Simulation summary

We ran DFT-r2SCAN on an O atom (neighbours Ga at 1.84 Å (which has 4 O), Ga at 1.85 Å (4 O), Ga at 1.96 Å (5 O); H at 2.12 Å; 2.12 Å from the defect) at interstitial H (charge 0; as unbonded H; nearest metals Ga at 2.2 Å, Ga at 2.9 Å, Ga at 3.0 Å, Ga at 3.1 Å and Ga at 3.1 Å) in non-crystalline In-Ga oxide of metal composition In:Ga = 1:5 (remark: a learned potential made the glass; this form is never the stable one in HSE06) and found that its isotropic hyperfine interaction constant of the ¹⁷O nucleus is -53.7 MHz, its principal ¹⁷O HFCC (smallest in magnitude) is -37.7 MHz, its principal ¹⁷O HFCC (middle in magnitude) is -37.8 MHz and its largest-magnitude principal value of the ¹⁷O hyperfine tensor is -85.6 MHz.
When an O atom (neighbours Zn at 1.87 Å (which has 2 O), Zn at 2.01 Å (4 O), Zn at 2.05 Å (4 O), Zn at 2.12 Å (4 O); 3.01 Å from the defect) at an O vacancy (charge +1; the missing O was bonded to 4 Zn; nearest metals Zn at 1.7 Å, Zn at 1.9 Å, Zn at 2.1 Å, Zn at 2.5 Å and Zn at 3.4 Å) in non-crystalline Ga-Zn oxide of metal composition Ga:Zn = 1:5 is calculated with HSE06 on r2SCAN geometries (remark: not checked against measurements; a learned potential made the glass; this form is never the stable one in HSE06), the isotropic hyperfine interaction constant of the ¹⁷O nucleus is -19.9 MHz, the principal ¹⁷O HFCC (smallest in magnitude) is -10.6 MHz, the principal ¹⁷O HFCC (middle in magnitude) is -10.9 MHz and the largest-magnitude principal value of the ¹⁷O hyperfine tensor is -38.4 MHz.
We ran DFT-r2SCAN on an O atom (neighbours Ga at 1.82 Å (which has 4 O), Zn at 1.90 Å (4 O), In at 2.10 Å (4 O); 3.04 Å from the defect) at an O vacancy (charge +1; the missing O was bonded to 1 In and 1 Ga; nearest metals Ga at 1.9 Å, In at 1.9 Å, In at 3.2 Å, Zn at 3.5 Å and Zn at 3.9 Å) in underdense amorphous InGaZnO₄ of density 4.75 g/cm³ (remark: not checked against measurements; a learned potential made the glass; this form is never the stable one in HSE06) and found that its isotropic hyperfine interaction constant of the ¹⁷O nucleus is -35.1 MHz, its principal ¹⁷O HFCC (smallest in magnitude) is -21.3 MHz, its principal ¹⁷O HFCC (middle in magnitude) is -21.7 MHz and its largest-magnitude principal value of the ¹⁷O hyperfine tensor is -62.5 MHz.
We ran HSE06 on r2SCAN geometries on an O atom (neighbours In at 2.10 Å (which has 6 O), Zn at 2.11 Å (5 O), In at 2.12 Å (6 O), In at 2.23 Å (4 O); 2.9 Å from the defect) at an O vacancy (charge +1; the missing O was bonded to 2 In and 1 Zn; nearest metals Zn at 2.0 Å, In at 2.0 Å, In at 2.0 Å, In at 3.6 Å and Zn at 3.6 Å) in non-crystalline In-Zn oxide of metal composition In:Zn = 2:1 (remark: not checked against measurements; a learned potential made the glass; the structure isn't a minimum in HSE06; it may ionize in a larger cell; this form is never the stable one in HSE06) and found that its isotropic hyperfine interaction constant of the ¹⁷O nucleus is -77.0 MHz, its principal ¹⁷O HFCC (smallest in magnitude) is -64.0 MHz, its principal ¹⁷O HFCC (middle in magnitude) is -64.0 MHz and its largest-magnitude principal value of the ¹⁷O hyperfine tensor is -103 MHz.